Compound & Symmetry & System & Functional & Result \\
\hline
SnCdTe$_{2}$ & P3m1 & +1.5% biaxial strain in the (0001) plane & r2SCAN+rVV10 & unit cell dimension a 4.552 Å; unit-cell parameter c 16.63 Å; density 5.412 g cm⁻³; mean nearest-neighbor separation 2.851 Å; minimum first-shell distance around Te 2.734 Å; longest Te–X distance (X = first-shell neighbor) 2.998 Å \\
WPtS$_{3}$Se & Cm & - & rVV10 & heat of formation -0.34 eV per atom \\